Computed values

crystal; case; method; remark; rhenium-fluorine distance in the transition-state geometry, for the bond that forms [Å]; Re-F distance at the transition state, a bond that the reaction breaks, shorter of two [Å]; Re-F distance at the transition state, a bond that the reaction breaks, longer of two [Å]; lower bound on the barrier's imaginary frequency along the reaction coordinate at the transition state [1/cm]
Re(0001) + 8.6 F nm⁻² (terrace); etch step *ReO3 + *F → ReO3F(g) (the Re is an adatom, and takes F from the terrace), periodic surface cell, 1.05 nm² in area; r2SCAN+rVV10; other bonds change too; 2.41; 2.72; 2.83; 204